Calculated properties

With LAK on r2SCAN geometries, we obtain for an O vacancy (charge +1; the missing O was bonded to 2 Ga and 1 Zn; nearest metals Ga at 1.6 Å, Ga at 1.8 Å, Zn at 2.0 Å, Zn at 3.1 Å and Ga at 3.7 Å) in reduced-density amorphous InGaZnO4 (ρ = 5.24 g cm⁻³) (remark: not checked against measurements; a learned potential made the glass; this form is never the stable one in HSE06) a second-moment width √M_2 of the full In, Ga and H ESR hyperfine envelope of 42.0 mT, a standard deviation σ of the entire In, Ga and H hyperfine pattern in ESR after removing the nucleus with the largest contribution of 23.5 mT and a spin-density participation ratio normalised to a cell of about 170 atoms of 0.053.
With r²SCAN, we obtain for an O vacancy holding one H (charge 0; as H on metal; the missing O was bonded to 2 Ga and 1 Zn; nearest metals Zn at 1.9 Å, Ga at 2.0 Å, Ga at 2.0 Å, Zn at 2.5 Å and Ga at 3.3 Å) in amorphous oxide of Ga and Zn in the atomic ratio 1:2 (remark: not checked against measurements; a learned potential made the glass; it may ionize in a larger cell; this form is never the stable one in HSE06) a second-moment width √M_2 of the full In, Ga and H ESR hyperfine envelope of 95.2 mT, a standard deviation σ of the entire In, Ga and H hyperfine pattern in ESR after removing the nucleus with the largest contribution of 16.9 mT and a spin-density participation ratio normalised to a cell of about 160 atoms of 0.041.
With r²SCAN, we obtain for an O vacancy holding one H (charge 0; as H on metal; the missing O was bonded to 1 In and 2 Zn; nearest metals Zn at 1.8 Å, Zn at 2.2 Å, Zn at 2.8 Å, In at 3.0 Å and Zn at 3.3 Å) in In-Ga-Zn oxide (amorphous, 1:1:2 metal atomic ratio) (remark: not checked against measurements; a learned potential made the glass; it may ionize in a larger cell; this form is never the stable one in HSE06) a second-moment width √M_2 of the full In, Ga and H ESR hyperfine envelope of 277.8 mT, a standard deviation σ of the entire In, Ga and H hyperfine pattern in ESR after removing the nucleus with the largest contribution of 109.0 mT and a spin-density participation ratio normalised to a cell of about 160 atoms of 0.060.
With HSE06 on r2SCAN geometries, we obtain for an O vacancy (charge +1; the missing O was bonded to 1 In and 2 Ga; nearest metals Ga at 1.8 Å, Ga at 2.1 Å, In at 2.6 Å, Ga at 3.3 Å and Zn at 3.6 Å) in In-Ga-Zn oxide (amorphous, 3:2:1 metal atomic ratio) (remark: not checked against measurements; a learned potential made the glass; it may ionize in a larger cell; this form is never the stable one in HSE06) a second-moment width √M_2 of the full In, Ga and H ESR hyperfine envelope of 72.1 mT, a standard deviation σ of the entire In, Ga and H hyperfine pattern in ESR after removing the nucleus with the largest contribution of 25.9 mT and a spin-density participation ratio normalised to a cell of about 170 atoms of 0.038.
With LAK on r2SCAN geometries, we obtain for an O vacancy (charge +1; the missing O was bonded to 1 In and 2 Ga; nearest metals In at 1.9 Å, Ga at 1.9 Å, Ga at 2.3 Å, Ga at 3.1 Å and Ga at 3.7 Å) in amorphous oxide of In and Ga in the atomic ratio 1:2 (remark: not checked against measurements; a learned potential made the glass; this form is never the stable one in HSE06) a second-moment width √M_2 of the full In, Ga and H ESR hyperfine envelope of 217.8 mT, a standard deviation σ of the entire In, Ga and H hyperfine pattern in ESR after removing the nucleus with the largest contribution of 37.9 mT and a spin-density participation ratio normalised to a cell of about 180 atoms of 0.051.